formula & space group & system & method & remark & result \\
\hline
Ge1 O6 Si2 & #21 & +0.8% uniaxial strain along [001] & rigid-ion Morse (force field) & - & strain energy 0.260 meV per atom; uniaxial stress (tension positive) 0.711 GPa \\
C6 Si5 Sn1 & #8 & +1.2% biaxial strain in the (001) plane & PET-OMAD-S (machine-learned potential) & - & strain energy 3.787 meV per atom; mean in-plane stress (negative in compression) 4.426 GPa \\
Ge3 Ti5 & #193 & -2% biaxial strain in the (11-20) plane & DFT-PBEsol & - & strain energy 12.57 meV per atom; mean in-plane stress (negative in compression) -5.922 GPa \\
Ga5 In1 N8 Sc2 & #111 & -1% uniaxial strain along [001] & GFN1-xTB (tight binding) & - & strain energy 0.330 meV per atom; uniaxial stress (tension positive) -0.884 GPa \\
Mg2CdZnO4 & P3m1 & +3.6% biaxial strain in the (11-20) plane & PET-OMat-S (machine-learned potential) & - & strain energy 18.08 meV per atom; mean in-plane stress (negative in compression) 6.172 GPa \\
Ge3 Si1 & #115 & -1% biaxial strain in the (001) plane & PET-MAD-S 1.6 (machine-learned potential) & - & strain energy 1.550 meV per atom; mean in-plane stress (negative in compression) -1.173 GPa \\
GaS & R-3m & -1% uniaxial strain along [1-100] & DFT (LDA) & - & strain energy 0.684 meV per atom; uniaxial stress (tension positive) -1.054 GPa \\
Sb8 Te9 & #166 & +2% uniaxial strain along [11-20] & revPBE+D3(BJ) & - & strain energy 1.859 meV per atom; uniaxial stress (tension positive) 0.965 GPa \\
O4 Ti1 Zr1 & #11 & -0.75% biaxial strain in the (100) plane & SevenNet-l3i5 (machine-learned potential) & - & strain energy 1.141 meV per atom; mean in-plane stress (negative in compression) -2.171 GPa \\
h-BN & P63/mmc & -2% uniaxial strain along [11-20] & rev-vdW-DF2 & - & strain energy 9.743 meV per atom; uniaxial stress (tension positive) -17.44 GPa \\
hcp Cu & - & -2.4% biaxial strain in the (11-20) plane & GFN1-xTB (tight binding) & - & strain energy 4.061 meV per atom; mean in-plane stress (negative in compression) -2.104 GPa \\
Cu1 Li1 O1 & #139 & +1.12% shear strain between [110] and [001] & PET-OMAD-S+D3(BJ) (machine-learned potential) & - & strain energy 0.083 meV per atom; shear stress τ 0.244 GPa \\
Ag5In4Sn & Cm & +2% biaxial strain in the (010) plane, other dimensions held & PET-MAD-S 1.6 (machine-learned potential) & - & strain energy 6.209 meV per atom; mean in-plane stress (negative in compression) 2.200 GPa \\
Ge1 Mg1 N2 & #166 & -2% biaxial strain in the (0001) plane & DFT-PBEsol & - & strain energy 13.83 meV per atom; mean in-plane stress (negative in compression) -12.20 GPa \\
Sb2 Te3 & #166 & +1.5% uniaxial strain along [11-20], other dimensions held & PET-OMAD-S+D3(BJ) (machine-learned potential) & - & strain energy 1.536 meV per atom; uniaxial stress (tension positive) 1.089 GPa \\
Se1 Te1 W1 & #186 & -0.75% biaxial strain in the (0001) plane & r²SCAN+D3(BJ) & - & strain energy 1.600 meV per atom; mean in-plane stress (negative in compression) -1.519 GPa \\
Cu2AlGaS4 & I-4 & -1% biaxial strain in the (001) plane & PET-OMAD-S (machine-learned potential) & - & strain energy 1.020 meV per atom; mean in-plane stress (negative in compression) -0.906 GPa \\
Pb1 Se2 Zn1 & #166 & -1.2% biaxial strain in the (0001) plane & DFT-PBEsol & - & strain energy 2.004 meV per atom; mean in-plane stress (negative in compression) -1.162 GPa \\
AgP2 & P21/c & +1% biaxial strain in the (001) plane & PET-MAD-S 1.6 (machine-learned potential) & - & strain energy 1.084 meV per atom; mean in-plane stress (negative in compression) 0.900 GPa \\
Ta1 W1 & #65 & -1.5% uniaxial strain along [001] & MACE-MPA-0 (machine-learned potential) & - & strain energy 3.006 meV per atom; uniaxial stress (tension positive) -3.775 GPa \\
Ge2 Mg1 O6 Zn1 & #146 & +2.4% uniaxial strain along [11-20] & rigid-ion Morse (force field) & - & strain energy 5.264 meV per atom; uniaxial stress (tension positive) 7.085 GPa \\
Mo4Se3Te5 & Pm & +3% uniaxial strain along [010], other dimensions held & rVV10 & - & strain energy 7.260 meV per atom; uniaxial stress (tension positive) 3.002 GPa \\
C1 Re2 Si1 Y1 & #63 & -1.5% uniaxial strain along [100] & PET-OMat-S (machine-learned potential) & - & strain energy 1.724 meV per atom; uniaxial stress (tension positive) -2.212 GPa \\
GeSSe & - & sheet, -0.8% biaxial strain in its plane & DFT-PBE & - & strain energy 1.533 meV per atom; average in-plane stress (tensile positive) -0.850 N/m \\
SnGe3Te4 & C2/m & +1.6% uniaxial strain along [001] & DFT-PBEsol & - & strain energy 1.363 meV per atom; uniaxial stress (tension positive) 0.908 GPa \\
Mo1 N1 & #194 & +1.6% uniaxial strain along [0001] & DFT-PBEsol & - & strain energy 5.316 meV per atom; uniaxial stress (tension positive) 10.84 GPa \\
As4 Hf1 Ir3 Rh3 & #38 & -2% biaxial strain in the (100) plane & MACE-MPA-0 (machine-learned potential) & - & strain energy 7.361 meV per atom; mean in-plane stress (negative in compression) -3.858 GPa \\
Mo1 S4 Se4 W3 & #25 & -2% biaxial strain in the (010) plane & PBE+D3(BJ) & - & strain energy 13.04 meV per atom; mean in-plane stress (negative in compression) -5.705 GPa \\
Ge7Si3 & R3m & +4.5% uniaxial strain along [0001] & DFT-PBEsol & - & strain energy 20.10 meV per atom; uniaxial stress (tension positive) 6.156 GPa \\
Nb2 O5 & #11 & +2.4% uniaxial strain along [100], other dimensions held & PBE+D3(BJ) & - & strain energy 3.458 meV per atom; uniaxial stress (tension positive) 3.956 GPa \\
As1 B1 Ga1 P1 & #160 & +1.5% uniaxial strain along [1-100] & rev-vdW-DF2 & - & strain energy 2.036 meV per atom; uniaxial stress (tension positive) 2.546 GPa \\
Nb1 O4 Ta1 & #47 & -1.2% uniaxial strain along [010] & DFT-PBEsol & doubtful & strain energy 2.504 meV per atom \\